Calculated properties

crystal  space group  case  theory  electronic density of states near the Fermi level (within about 0.4 eV) [states/eV per atom]
TiWCP  R3m  O_{P} defect, 1 in 7  r2SCAN+SOC  0.430
ZrTiSi2  Pmn21  Ge substituting for Si (next to 2 Si, 4 Ti and 3 Zr), 1 in 16  GGA-PBEsol  0.367
ordered NbAs0.25P0.75  Pmm2  Si_{As} defect, 1 in 4  GGA-PBE  0.328
Hf2Ti3MoN6  Cm  -  GGA-PBE  0.407